{"compound": "PdIn2", "system": "(111)-oriented slab, about 7 Å thick", "method": "hybrid DFT (HSE06)", "remark": "doubtful", "density of states within about 0.2 eV of the Fermi level [states/eV per atom]": 0.427}
{"compound": "BaSrIn", "system": "(110)-oriented slab, about 14 Å thick, with Na for the outermost Ba", "method": "HISS", "density of states within about 0.2 eV of the Fermi level [states/eV per atom]": 1.116}